Simulation summary

an isolated pair of neutral Mn and Br atoms, lowest electronic state found, relative to the separate atoms | scalar-relativistic MP2 (remark: not checked against measurements) | pair potential V(r) at r = 0.9 Å 178.4 eV | pair potential V(r) at r = 1.1 Å 69.86 eV | pair potential V(r) at r = 1.2 Å 44.95 eV | pair potential V(r) at r = 1.3 Å 28.14 eV | pair potential V(r) at r = 1.4 Å 17.21 eV | pair potential V(r) at r = 1.5 Å 9.998 eV
isolated neutral Fe–Cs atom pair, lowest-energy state found, with respect to the isolated atoms | scalar-relativistic r²SCAN (remark: not checked against measurements) | pair potential V(r) at r = 1.3 Å 41.28 eV | pair potential V(r) at r = 1.4 Å 26.60 eV | pair potential V(r) at r = 1.5 Å 17.11 eV | pair potential V(r) at r = 1.6 Å 10.96 eV | pair potential V(r) at r = 1.8 Å 4.568 eV | pair potential V(r) at r = 2 Å 1.826 eV
isolated neutral In–W atom pair, lowest-energy state found, with respect to the isolated atoms | scalar-relativistic ωB97M-V (remark: not checked against measurements; lacks spin-orbit coupling, which matters here) | pair potential V(r) at r = 1.8 Å 9.818 eV | pair potential V(r) at r = 2 Å 3.719 eV | pair potential V(r) at r = 2.2 Å 0.496 eV | pair potential V(r) at r = 2.4 Å -1.056 eV | pair potential V(r) at r = 2.6 Å -1.678 eV
isolated neutral P–Au atom pair, lowest-energy state found, with respect to the isolated atoms | scalar-relativistic PBE0 (remark: not checked against measurements) | pair potential V(r) at r = 1.2 Å 49.80 eV | pair potential V(r) at r = 1.3 Å 30.58 eV | pair potential V(r) at r = 1.4 Å 18.27 eV | pair potential V(r) at r = 1.5 Å 10.30 eV | pair potential V(r) at r = 1.6 Å 5.147 eV | pair potential V(r) at r = 1.8 Å -0.204 eV
isolated neutral Cr–Bi atom pair, lowest-energy state found, with respect to the isolated atoms | scalar-relativistic Hartree-Fock (remark: not checked against measurements) | pair potential V(r) at r = 0.7 Å 807.7 eV | pair potential V(r) at r = 0.8 Å 488.7 eV | pair potential V(r) at r = 0.9 Å 312.6 eV | pair potential V(r) at r = 1 Å 207.8 eV
isolated neutral He–Pb atom pair, lowest-energy state found, with respect to the isolated atoms | scalar-relativistic LDA (remark: not checked against measurements; lacks spin-orbit coupling, which matters here) | pair potential V(r) at r = 1.2 Å 11.33 eV | pair potential V(r) at r = 1.3 Å 7.372 eV | pair potential V(r) at r = 1.4 Å 4.784 eV | pair potential V(r) at r = 1.5 Å 3.081 eV | pair potential V(r) at r = 1.6 Å 1.956 eV | pair potential V(r) at r = 1.8 Å 0.724 eV
isolated neutral P–Ta atom pair, lowest-energy state found, with respect to the isolated atoms | scalar-relativistic r²SCAN (remark: not checked against measurements; lacks spin-orbit coupling, which matters here) | pair potential V(r) at r = 1.5 Å 10.22 eV | pair potential V(r) at r = 1.6 Å 4.324 eV | pair potential V(r) at r = 1.8 Å -2.013 eV | pair potential V(r) at r = 2 Å -4.204 eV
an isolated pair of neutral H and Pb atoms, lowest electronic state found, relative to the separate atoms | scalar-relativistic r²SCAN (remark: not checked against measurements; lacks spin-orbit coupling, which matters here) | pair potential V(r) at r = 1 Å 11.15 eV | pair potential V(r) at r = 1.1 Å 6.138 eV | pair potential V(r) at r = 1.2 Å 2.846 eV | pair potential V(r) at r = 1.3 Å 0.691 eV | pair potential V(r) at r = 1.4 Å -0.701 eV | pair potential V(r) at r = 1.5 Å -1.576 eV
isolated neutral Cs–Hf atom pair, lowest-energy state found, with respect to the isolated atoms | scalar-relativistic LDA (remark: not checked against measurements; lacks spin-orbit coupling, which matters here) | pair potential V(r) at r = 2 Å 5.745 eV | pair potential V(r) at r = 2.2 Å 2.208 eV | pair potential V(r) at r = 2.4 Å 0.574 eV | pair potential V(r) at r = 2.6 Å -0.202 eV | pair potential V(r) at r = 2.8 Å -0.587 eV | pair potential V(r) at r = 3 Å -0.767 eV
an isolated pair of neutral Be and Ne atoms, lowest electronic state found, relative to the separate atoms | scalar-relativistic ωB97M-V (remark: not checked against measurements) | pair potential V(r) at r = 0.25 Å 639.3 eV | pair potential V(r) at r = 0.3 Å 440.6 eV | pair potential V(r) at r = 0.35 Å 323.2 eV | pair potential V(r) at r = 0.4 Å 248.1 eV | pair potential V(r) at r = 0.45 Å 191.2 eV | pair potential V(r) at r = 0.5 Å 144.9 eV
isolated neutral N–As atom pair, lowest-energy state found, with respect to the isolated atoms | scalar-relativistic r²SCAN (remark: not checked against measurements) | pair potential V(r) at r = 0.9 Å 58.51 eV | pair potential V(r) at r = 1 Å 32.04 eV | pair potential V(r) at r = 1.1 Å 15.55 eV | pair potential V(r) at r = 1.2 Å 5.675 eV | pair potential V(r) at r = 1.3 Å 0.026 eV | pair potential V(r) at r = 1.4 Å -2.973 eV
an isolated pair of neutral Ta and Bi atoms, lowest electronic state found, relative to the separate atoms | scalar-relativistic Hartree-Fock (remark: not checked against measurements) | pair potential V(r) at r = 0.45 Å 7977.6 eV | pair potential V(r) at r = 0.5 Å 5544.5 eV | pair potential V(r) at r = 0.6 Å 2862.2 eV | pair potential V(r) at r = 0.7 Å 1597.4 eV | pair potential V(r) at r = 0.8 Å 934.2 eV | pair potential V(r) at r = 0.9 Å 568.4 eV
isolated neutral Si–Y atom pair, lowest-energy state found, with respect to the isolated atoms | scalar-relativistic LDA (remark: not checked against measurements) | pair potential V(r) at r = 0.2 Å 10153.3 eV | pair potential V(r) at r = 0.25 Å 6246.6 eV | pair potential V(r) at r = 0.3 Å 4065.0 eV | pair potential V(r) at r = 0.35 Å 2791.1 eV | pair potential V(r) at r = 0.4 Å 2006.4 eV | pair potential V(r) at r = 0.45 Å 1481.8 eV
isolated neutral B–Se atom pair, lowest-energy state found, with respect to the isolated atoms | scalar-relativistic r²SCAN (remark: not checked against measurements) | pair potential V(r) at r = 0.8 Å 81.45 eV | pair potential V(r) at r = 0.9 Å 51.11 eV | pair potential V(r) at r = 1 Å 30.70 eV | pair potential V(r) at r = 1.1 Å 16.86 eV | pair potential V(r) at r = 1.2 Å 7.697 eV | pair potential V(r) at r = 1.3 Å 1.828 eV
isolated neutral He–La atom pair, lowest-energy state found, with respect to the isolated atoms | scalar-relativistic CCSD(T) (remark: not checked against measurements) | pair potential V(r) at r = 0.35 Å 672.2 eV | pair potential V(r) at r = 0.4 Å 488.0 eV | pair potential V(r) at r = 0.45 Å 365.9 eV | pair potential V(r) at r = 0.5 Å 280.2 eV | pair potential V(r) at r = 0.6 Å 169.6 eV | pair potential V(r) at r = 0.7 Å 104.9 eV
isolated neutral Ti–In atom pair, lowest-energy state found, with respect to the isolated atoms | scalar-relativistic ωB97M-V (remark: not checked against measurements) | pair potential V(r) at r = 0.25 Å 11021.4 eV | pair potential V(r) at r = 0.3 Å 7166.1 eV | pair potential V(r) at r = 0.35 Å 4825.0 eV | pair potential V(r) at r = 0.4 Å 3379.4 eV | pair potential V(r) at r = 0.45 Å 2443.4 eV | pair potential V(r) at r = 0.5 Å 1818.0 eV